DFT results

formula; system; theory; greatest distance of the primary recoil atom from its original site for an initial kinetic energy of 35.7 eV [angstrom]; greatest distance of the primary recoil atom from its original site for an initial kinetic energy of 42.8 eV [angstrom]; greatest distance of the primary recoil atom from its original site for an initial kinetic energy of 46.9 eV [angstrom]; greatest distance of the primary recoil atom from its original site for an initial kinetic energy of 51.4 eV [angstrom]
WSe₂; tungsten recoil atom, 2H, 6-fold Se-coordinated PKA, 150 atoms, T = 0 K, r2SCAN+rVV10 lattice constants, PKA direction [-1 0.52 0.48 0.11] at 36° to a bond, impact parameter 0.9 Å on the W atom 3.2 Å ahead; r2SCAN molecular dynamics; 2.42; 3.33; 3.59; 4.16